First-principles data

| formula | symmetry | case | theory | calculated bandgap [eV] |
|---|---|---|---|---|
| hexagonal Mg3Y3Rh2Zn | P-62m | (10-10) slab, thickness t = 19.2 Å | r2SCAN+D3(BJ) | 0.00 |